* Be-doped polar orthorhombic HfO2 (Pca2₁) with Be on 3.12% of cation sites and charge-compensating vacancies on 1.56% of O sites, (111) film at +2% biaxial strain, one quasi-random Hf31BeO63 cell: r2SCAN+rVV10 mean bond length around Be 1.562 angstrom